DFT results

crystal & symmetry & system & functional & remark & result \\
\hline
Co2Fe & C2/c & +2.4% uniaxial strain along [010] & PBEsol & - & a-axis length 7.245 Å; b 4.411 Å; lattice parameter c 4.744 Å; density ρ 8.931 g/cm3; average nearest-neighbor distance 2.408 Å; minimum first-shell distance around Co 2.408 Å \\
LiCuInAlTe$_2$S$_2$ & P1, no. 1 & - & AM05 & doubtful: it includes the strain energy of another functional's geometry & ΔE$_{mix}$ vs. I$\bar{4}$ LiCuInAlTe$_4$ and I$\bar{4}$ LiCuInAlS$_4$ 24.91 meV atom⁻¹ \\
LaGa$_6$Zn intermetallic & P4/mmm, no. 123 & - & optB88-vdW & - & volume 20.5 Å³/atom \\
BaSiF$_6$ & Fm$\bar{3}$m, no. 225 & +4.5% biaxial (001) strain at constant perpendicular cell length & r2SCAN & - & average nearest-neighbor distance 1.815 Å; minimum first-shell distance around Si 1.701 Å; longest Si bond length in the first coordination shell 1.709 Å \\
LaPdSi & P-6m2 & +2.4% uniaxial strain along [1-100] & PBEsol & - & volume 21.8 Å³/atom \\
lead silicide (PbSi$_9$) & Imm2, no. 44 & - & PET-OMAD-S (machine-learned potential) & without LO-TO splitting & highest Γ-point phonon frequency 491 cm^-1 \\
indium gallium aluminum arsenide (In$_3$Ga$_2$AlAs$_6$) & P3m1, no. 156 & - & PBEsol & - & E$_{form}$ -0.24 eV/atom \\
magnesium zinc thorium nitride (MgZnTh$_2$N$_4$) & Pmm2, no. 25 & - & HSE06 & - & volume 15.6 Å³/atom \\